DFT results

Within HSE06, a statistically disordered mixed crystal of (Lu₀.₇₅Bi₀.₂₅)₂Sn₂O₇ (Fd-3m, no. 227) is found to have a calculated E_g^SOC of 4.44 eV.
Within r2SCAN+rVV10, Br6 Na2 Pt1 (R-3, no. 148) is found to have a ΔE_f of -1.00 eV atom⁻¹. In experiments on Br6 Na2 Pt1 (phase not stated), the formation enthalpy is -221.8 kcal/mol (298 K).
Within r2SCAN+rVV10, a beta-SnS(1 3 1) slab (terminated by Sn over S) is found to have a change in distance of the outermost Sn atoms from the slab midplane on relaxation of -0.14 angstrom.
Nitrogen at the selenium position in Ba3 Br1 In1 Se4 (I4/mcm, no. 140) was studied in HSE06 (remark: further charges may be stable), where its E(3+/2+) - E_VBM equals 0.56 eV, its E_CBM - E(3+/2+) equals 2.58 eV, its E(2+/1+) - E_VBM equals 0.61 eV, its E_CBM - E(2+/1+) equals 2.54 eV, its E(1+/1-) - E_VBM equals 1.34 eV and its E_CBM - E(1+/1-) equals 1.81 eV.
Within r2SCAN+rVV10 with HSE06 band edges, nitrogen at the tellurium position in Mg2 Na14 Te9 (P-3, no. 147) (site 6g at 0.05 0.69 0.66) is found to have a zero-phonon energy for hole capture at a centre of charge -1 of 1.57 eV, an E_rel (h⁺ capture at q = -1) of 0.64 eV, an average phonon energy for hole capture in charge state -1 of 27 meV, a S (Huang–Rhys, lower bound) for h⁺ capture at q = -1 of 23.8, a classical activation energy for non-radiative capture of a hole by the defect with charge -1 of 0.34 eV and a PL peak position for radiative hole capture by the -1 charge state of 0.93 eV.
MoNBr3 (P-1) was studied in r2SCAN+rVV10, where its layer thickness z_max − z_min from atomic coordinates equals 6.33 angstrom, its interlayer spacing in the crystal equals 7.18 angstrom and its shortest interatomic distance between layers equals 3.48 angstrom.
Within r2SCAN with HSE06 band edges, a vanadium-on-zinc antisite in O9 V2 Zn4 (P2₁, no. 4) (site 2a at 0.28 0.7 0.39) is found to have a ZPL (e⁻ capture at q = +3) of 2.10 eV, a Franck–Condon relaxation energy on electron trapping by the +3 charge state of 0.73 eV, an average phonon energy for electron capture in charge state +3 of 65 meV, a lower bound on the Huang–Rhys factor S for electron capture in charge state +3 of 11.2, a classical CC-diagram barrier to nonradiative electron trapping by a defect of charge +3 of 0.64 eV and a vertical emission energy for radiative electron capture by the +3 state of 1.37 eV.
La on Ca's site in BaCaMgAsP (Cmc21) was studied in r2SCAN+rVV10 with HSE06 band edges (remark: further charges may be stable), where its E(1+/0) - E_VBM equals 1.29 eV and its E_CBM - E(1+/0) equals 0.02 eV.
Neodymium at the zinc position in Br2 Zn1 (I4₁/acd, no. 142) was studied in r2SCAN+rVV10 with HSE06 band edges, where its zero-phonon energy for hole capture at a centre of charge 0 equals 3.52 eV, its E_rel (h⁺ capture at q = 0) equals 1.08 eV, its average phonon energy for hole capture in charge state 0 equals 17 meV, its S (Huang–Rhys, lower bound) for h⁺ capture at q = 0 equals 62.0, its classical activation energy for non-radiative capture of a hole by the defect with charge 0 equals 1.38 eV and its PL peak position for radiative hole capture by the 0 charge state equals 2.44 eV.
The (01-4) surface of NbSbF10 (P-1) (ending in 4 F (out of 7 F) over 3 F (out of 7 F) and Nb2Sb2F6, from the bulk band edges) was studied in r2SCAN+rVV10, where its ionization potential (IP) equals 10.93 eV.
Within r2SCAN, an inverse perovskite Yb₃SnO(1 1 1) slab (terminated by O over Yb₃Sn and, on the other side, terminated by Yb₃Sn over O) is found to have a mean surface energy γ of 1.16 J/m2 and a mean direction-averaged surface stress (tensile positive) of 0.3 N/m.
a Hf1 Mg1 O3(01-12) slab (R-3, no. 148) (terminated by 2 O over MgHf) was studied in r2SCAN, where its occupied surface-state level above the bulk VBM equals 0.66 eV, its empty surface state depth below E_C equals 0.56 eV and its mean tensile surface stress (τ_11 + τ_22)/2 equals -0.3 N/m.
a chalcopyrite ZnSnAs₂(1 0 1) slab (terminated by half a plane of As over Zn) was studied in r2SCAN+rVV10, where its E_surf equals 0.85 J/m2.
a C₂₄H₂₂Na₂O₁₂P₄(1 1 0) slab (P-1, no. 2) (terminated by H (out of H₃C₂PO) over 2 O, HO, half a plane of H, half a plane of H, HC, P, H₂C₂PO (out of H₃C₂PO) and C) was studied in r2SCAN+rVV10, where its change in distance of the outermost H atoms from the slab midplane on relaxation equals -0.03 angstrom.
Within r2SCAN with HSE06 band edges, a silver-on-mercury antisite in Ag1 Cu1 Hg1 Se4 Si1 (I-4, no. 82) (in the growth that favours it most) is found to have a defect formation energy at the valence band maximum (q = 0) of 0.71 eV and a defect formation energy at the valence band maximum (q = -1) of 0.75 eV.
Within r2SCAN with HSE06 band edges, a fluorine-on-nitrogen antisite in F1 N1 Sr2 (Fd-3m, no. 227) (remark: further charges may be stable) is found to have a FWHM at 300 K of the luminescence from hole capture by a centre of charge 0 of 0.39 eV.
Within r2SCAN, the (0001) surface of Mg2Pd3Sn (P-3m1) (ending in Mg over Pd and Mg) is found to have an E_vac − E_F of 3.42 eV.
A random alloy of Ag1.25Cu0.75CdSiS4 (Pmn21) was studied in r2SCAN, where its alloy mixing energy E_mix equals 9.8 meV per atom, its symmetric Margules parameter W equals 0.167 eV per shared site, its density ρ equals 4.46 g cm⁻³ and its relative volume of mixing ΔV_mix/V_Vegard equals -0.2 %.
Within PBE0, N on O's site next to Zr on La's site in hexagonal La2O3 (P-3m1) is found to have a metastable E(4+/3+) - E_VBM of 1.93 eV, a metastable E(3+/2+) - E_VBM of 2.47 eV, a metastable E(0/1-) - E_VBM of 5.33 eV and a metastable E(1-/2-) - E_VBM of 5.30 eV.
Within r2SCAN with HSE06 band edges, a phosphorus monovacancy in P1 Ru1 S1 (P2₁/c, no. 14) (remark: further charges may be stable) is found to have a number of unpaired electrons in the 0 charge state of 1 and a number of unpaired electrons in the -1 charge state of 0.00.
Magnesium at the yttrium position in hexagonal Y₂O₃ (P-3m1, no. 164) (in the growth that favours it most) was studied in r2SCAN with HSE06 band edges (remark: further charges may be stable), where its E_form (E_F at midgap) equals -0.01 eV.
Within r2SCAN, a dilute Cr solute in BaNb4O6 (P4/mmm) (remark: it replaces Nb) is found to have a solution energy referenced to the solute chemical potential at saturation of 0.77 eV, a volume change of the host lattice of -5.9 Å³ per solute atom and a μ_solute of 1.8 Bohr magnetons.
Tin at the indium position in ordered In₀.₅Al₀.₅N (I-42d, no. 122) (in equilibrium with the phases into which the crystal would decompose) was studied in r2SCAN with HSE06 band edges, where its defect formation energy at the valence band maximum (q = +1) equals -1.75 eV and its defect formation energy at the valence band maximum (q = 0) equals 0.76 eV.
Within r2SCAN with HSE06 band edges, an arsenic interstitial in luzonite-type Ga₀.₇₅Al₀.₂₅As is found to have an E(1+/0) - E_VBM of 0.90 eV, an E_CBM - E(1+/0) of 0.76 eV, an E(0/1-) - E_VBM of 0.92 eV and an E_CBM - E(0/1-) of 0.74 eV.